[HSE06] nitrogen on the oxygen site near the interface of SiO2 on polar-face GaN, 2.0 Angstrom into the amorphous SiO2 layer from interface 2, the N-face (000-1) GaN/SiO2 interface, site bonded to 1 Ga, 1 Si (remark: one site in one model; this method missed its lab check): isotropic N-14 hyperfine coupling of the atom with the most spin (charge state 0) = 26.3 MHz
[HSE06] O vacancy with 2 N in place of 2 O beside it near the interface of orthorhombic Hf0.5Zr0.5O2(100) on amorphous Al2O3, 0.0 Å into the a-Al2O3 from interface 1 (remark: one site in one model; involves a charge at which two N have bonded as N2 or its anion; this method missed its lab check): isotropic N-14 hyperfine coupling of the atom with the most spin (charge state +3) = 20.0 MHz
[HSE06] V_Ga near the interface of pseudomorphic Al0.25Ga0.75N on GaN(0001), GaN (000-1) N-face against Al0.25Ga0.75N, interface 2, 1.6 Å into GaN, site bonded to 4 N (remark: one site in one model; the defect moves or rebonds away from this site; this method missed its lab check): isotropic N-14 hyperfine coupling of the atom with the most spin (charge state +2) = 66.3 MHz